First-principles data

LaYCo2 (C2), Ir dopant on a Co site (IrCo) (site 1 of 2), site fraction 1/14 by DFT-PBEsol (remark: doubtful: it relaxed to a cell whose proportions differ from the given one's by over 8%) => energy of substitution -1.15 eV
Nb3Al2C (P4_132), Ca dopant on a Nb site (CaNb), site fraction 1/12 by PET-OMat-S (machine-learned potential) => energy of substitution 2.35 eV